CH3NC(CH3)NCH2(ads) → CH3NC(CH3)NCH(ads) + H(ads) on CoAl(110) with mixed Al/Co termination was studied in optB88-vdW//rev-vdW-DF2 (remark: the same calculation in rev-vdW-DF2 missed its lab check), where its activation barrier from the adsorbed reactant equals 0.28 eV and its energy of the transition state relative to the gas-phase reactant equals -2.67 eV.
The reaction N-H* + Mo(NtBu)2(NMe2)2 → N-Mo(NtBu)2(NMe2)* + HNMe2 (Mo(NtBu)2(NMe2)2 = bis(tert-butylimido)bis(dimethylamido)molybdenum) at a full inhibitor layer of acetic acid (bound by AcOH + NH2* → C2H3O2* + NH3; 4.3 per nm²) on amorphous Si3N4, surface groups: 4.3 NH2/nm² + 4.3 NH/nm² (10 Pa gas pressure, 1.16 nm² cell) was studied in transition-state theory on HSE06-D3(BJ)//r2SCAN+rVV10 (remark: not checked against measurements; an unconfirmed saddle; its edge-sharing tetrahedra may be unusually reactive; one patch of a glass that a learned potential made; the slab has a lower form; with estimated vibrations), where its log10 of the reverse rate constant in s⁻¹ (250 °C) equals 12.0 and its log10 of the reaction probability per collision (250 °C) equals -23.3.
Within PBE0-D3(BJ)//ωB97X-D3(BJ), the gas-phase dissociation MoCp → Mo + Cp (remark: not checked against measurements) is found to have a bond dissociation energy at 0 K of 2.21 eV.
Within HSE06, the N_O–Cu_i complex in α-quartz SiO2 [P3_221] (ground-state structure at each charge state q) (remark: the supercell may bias an open shell's anisotropy; not checked against measurements) is found to have a lowest principal value of the elastic dipole (positive if it expands the crystal) (charge +1, Fermi level at the valence band top) of 0.2 eV, a middle principal value of the elastic dipole (positive if it expands the crystal) (charge +1, Fermi level at the valence band top) of 2.6 eV and a highest principal value of the elastic dipole (positive if it expands the crystal) (charge +1, Fermi level at the valence band top) of 4.1 eV.
the tetragonal (P42/nmc) phase of ZrO2 doped with Sc on 6.25% of cation sites, with 1.56% of the O sites vacant for charge compensation (lattice-matched to the polar phase's (111) plane under -1% biaxial strain, own minimum-energy orientation, cation disorder from a single Zr30Sc2O63 SQS) was studied in r2SCAN+rVV10 (remark: this method missed its lab check), where its mean static permittivity (at fixed strain) equals 45.8, its static permittivity normal to the film (at fixed strain, with its fourfold axis at about 55° to the film's normal) equals 56.6, its lowest principal static permittivity (at fixed strain) equals 19.4, its middle principal static permittivity (at fixed strain) equals 43.9 and its highest principal static permittivity (at fixed strain) equals 74.1.
Tetrakis(dimethylamido)titanium adsorbed on a full inhibitor layer of aniline (bound by aniline + OH* → C6H6N* + H2O; 2.7 per nm²) on a-TiO2 (4.1 OH/nm²) (1.46 nm² supercell) was studied in transition-state theory on rev-vdW-DF2//r2SCAN+rVV10 (remark: not checked against measurements; it binds more strongly between the inhibitors; one patch of a glass that a learned potential made; rates may be too high at low temperature; with estimated vibrations), where its Arrhenius activation energy of molecular desorption (250 °C) equals 0.91 eV, its log10 of the rate constant of molecular desorption in s⁻¹ (150 °C) equals 7.9, its log10 of the rate constant of molecular desorption in s⁻¹ (250 °C) equals 10.0 and its log10 of the rate constant of molecular desorption in s⁻¹ (350 °C) equals 11.4.
the reaction ring-C6* → chain-C6* on Si-terminated tetragonal WSi2(112) (chain-C6: a chain of bare carbon atoms, ring-C6: a ring of bare carbon atoms) was studied in optB88-vdW//rev-vdW-DF2 (remark: the same calculation in rev-vdW-DF2 missed its lab check; the surface itself rearranges; a pose that displaces a surface atom is lower), where its activation barrier from the adsorbed reactant equals 1.15 eV.
Within PBEsol, polar orthorhombic Hf0.5Zr0.5O2 (space group Pca2_1) with 12.5% of the cations replaced by Sc and 12.5% by Nb (zero external stress, one special quasi-random Hf12Zr12Sc4Nb4O64 cell, domain-wall-free switching with interchange of the spacer and polar layers) (remark: not checked against measurements; another path to the same state is lower) is found to have a switching barrier of 77.7 meV per formula unit.
Within r2SCAN-D4//ωB97X-D3(BJ), the gas-phase dissociative ionization e⁻ + Sb(OEt)2 → Sb(OEt)⁺ + OEt + 2 e⁻ (remark: not checked against measurements; a structure keeps a stray imaginary mode) is found to have a thermochemical threshold energy at 0 K of 10.27 eV.
Within a collision-limit estimate on r2SCAN-D4//PBE0-D3(BJ), the gas-phase reaction [GaH2Me]2 → 2 GaH2Me (remark: not checked against measurements) is found to have a log10 of an upper bound on the high-pressure rate constant in s⁻¹ (200 °C) of 5.1, a log10 of an upper bound on the high-pressure rate constant in s⁻¹ (300 °C) of 7.3 and a log10 of an upper bound on the high-pressure rate constant in s⁻¹ (400 °C) of 8.8.
Within r2SCAN, the Σ17 (410)[001] symmetric tilt grain boundary in rock-salt ZrN (remark: not checked against measurements) is found to have a grain boundary energy of 2.247 J/m² and an excess volume per area of 1.19 Å.
a •Si≡O_3 centre near the polar-face 4H-SiC/SiO2 interface (4.6 Å into the amorphous SiO2 from interface 1, the Si face, (0001), of 4H-SiC against SiO2, total charge +1, reaction: Si-H + H on an anion → bare Si + H2) was studied in r2SCAN (remark: one path at one site in one model; the bonds that change differ from those named; the same calculation in HSE06 missed its lab check), where its energy of the initial state relative to the neutral dangling bond alone, H2 in the gas and a hole at the valence edge of 4H-SiC equals -2.01 eV, its energy of the transition state relative to the neutral dangling bond alone, H2 in the gas and a hole at the valence edge of 4H-SiC equals -0.88 eV and its energy of the final state relative to the neutral dangling bond alone, H2 in the gas and a hole at the valence edge of 4H-SiC equals -1.53 eV.
Within r2SCAN+rVV10//rev-vdW-DF2, CH2N_ads → HCN_ads + H_ads on silicon-terminated Mo3Si(110) (remark: the same calculation in rev-vdW-DF2 missed its lab check) is found to have an activation barrier from the adsorbed reactant of 1.17 eV.
Within r2SCAN, a Zn atom (bonded to 4 O; 2.38 Å from the defect) at an O vacancy holding two H (charge +2; as one H on metal and a hydroxyl; the missing O was bonded to 2 Ga and 1 Zn; nearest metals Ga at 1.8 Å, Zn at 2.0 Å, Ga at 2.7 Å, Zn at 3.1 Å and Zn at 3.6 Å) in a-InGaZnO4 (low density, 5.24 g/cc) (remark: such values missed their lab check; a learned potential made the glass) is found to have a quadrupole coupling C_Q of ⁶⁷Zn of -29.5 MHz and a field-gradient asymmetry η of 0.52.
Within HSE06, the N_O–N_O complex in monoclinic HfO2 (charge -1, spin 1/2, on the O site with 4 Hf at a mean 2.20 Å and the O site with 4 Hf at a mean 2.20 Å, about Ci symmetry, nucleus: O with 3 Hf at 2.04 to 2.12 Å, 4.29 Å from the atom with the most spin, mean of 2 alike) (remark: this charge is never the stable one) is found to have an isotropic ¹⁷O hyperfine coupling a of -2.05 MHz, an axial ¹⁷O hyperfine coupling b (A∥ = a + 2b) of -0.76 MHz, a quadrupole coupling eQVzz/h of ¹⁷O of -0.82 MHz, a field-gradient asymmetry η of 0.88, a net spin on the atom (in its Voronoi cell) of 0.004 electrons and a net p spin on the atom (in its PAW sphere) of 0.003 electrons.
Within r2SCAN-D4//ωB97X-D3(BJ), the ligand redistribution TiCl4(g) + Al(C2H5)3(g) → Ti(C2H5)Cl3(g) + Al(C2H5)2Cl(g) (remark: not checked against measurements) is found to have a transition-state enthalpy at 298 K (relative to the separated reactants, singlet path, step 2 of 2) of -19.8 kJ/mol.